(111)-oriented Nb7Bi surface (space group Pm-3) | r2SCAN meta-GGA | surface energy γ 2.19 J m⁻²
(01-13)-oriented Cs2RbO surface (space group P-3m1) | r²SCAN+rVV10 (remark: perhaps lowered by a distortion) | surface energy γ 0.10 J m⁻²
(110)-oriented TlPaO3 surface (space group Pm-3m) | r2SCAN meta-GGA | surface energy γ 0.95 J m⁻²
GaCr2Te4 (space group Fd-3m), (211) surface | r2SCAN meta-GGA | surface energy γ 0.45 J m⁻²